First-principles data

L12 FeNi3 (Pm-3m, cubic), Fe–Ni antisite pair, charge: 0 | r²SCAN | swap energy ΔE_swap for two nearby atoms: 0.74 eV
ordered Hg0.25Cd0.75S (P-43m, cubic), S_Hg | HSE06 | (+2/+1) level relative to the valence band maximum: 0.08 eV | (+2/+1) level's depth below the conduction band minimum: 1.58 eV | (+1/0) level relative to the valence band maximum: 0.65 eV | (+1/0) level's depth below the conduction band minimum: 1.02 eV